Simulation summary

compound & symmetry & system & functional & remark & result \\
\hline
trigonal KScSe2(11-20) surface & P-3m1 & d_slab = 13.7 Å & N12-SX & - & EA 2.34 eV \\
C15 NbCr2 & - & Sr atom occupying a Nb lattice site, 1 out of 8 & HSE06 & - & near-Fermi-level density of states (DOS, window half-width ≈ 0.4 eV) 0.548 states/eV per atom \\
Ti2GaC MAX phase(11-20) surface & P63/mmc & d_slab = 4.6 Å & PBEsol & - & workfunction 3.71 eV \\
orthorhombic Y4AlS3 & Cmmm & Cd atom occupying an Al lattice site, 1 out of 4 & PET-OMat-S (machine-learned potential) & - & substitution energy 0.41 eV \\
cubic Sc2PdCu & Fm-3m & neutral Sc vacancy, 32-atom simulation cell & HSE12 & - & near-Fermi-level density of states (DOS, window half-width ≈ 0.4 eV) 0.505 states/eV per atom \\
tetragonal MgSc2Ru4Al & P4/mmm & - & HSE06 & - & near-Fermi-level density of states (DOS, window half-width ≈ 0.4 eV) 0.673 states/eV per atom \\
trirutile Ta2VO6 & - & Cu atom occupying a vanadium lattice site, 1 out of 4 & r²SCAN+rVV10 & not the ground state & calculated largest gap near EF 0.447 eV; calculated E_gap (HOMO-LUMO) 0.000 eV \\
orthorhombic Ir3Rh5 & Pmm2 & neutral Rh vacancy (site 2 of 4), 32-atom simulation cell & r2SCAN & - & near-Fermi-level density of states (DOS, window half-width ≈ 0.4 eV) 1.153 states/eV per atom \\
monoclinic WMo3S3Te5 & Pm & neutral S-on-Te antisite defect (site 2 of 5), 24-atom simulation cell & HSE06 & - & calculated largest gap near EF 0.900 eV; calculated E_gap (HOMO-LUMO) 0.900 eV \\
tetragonal Nb2Mo3WCr2N4 & I4mm & - & r2SCAN & doubtful & magnetic moment per atom 0.34 Bohr magnetons per atom \\
rhombohedral Mg2Pd3Si & R-3m & Bi atom occupying a Si lattice site, 1 out of 4 & PET-OMat-S (machine-learned potential) & - & substitution energy 1.81 eV \\
Pb4SnSe5 & C2/m & neutral Sn-on-Pb antisite (site 2 of 2), 30-atom cell & r2SCAN & - & average outward relaxation of the first-neighbor shell around the defect -0.046 Å; largest atomic shift in the host crystal 0.046 Å \\